DFT results

| Formula | Space group | Case | Theory | Strain energy [meV/atom] | Mean in-plane normal stress in the tension-positive convention [GPa] |
|---|---|---|---|---|---|
| ordered AlP0.5As0.5 | P3m1 | under biaxial strain of +3.6% in the (0001) plane, other dimensions fixed | r2SCAN+D3(BJ) | 34.24 | 6.576 |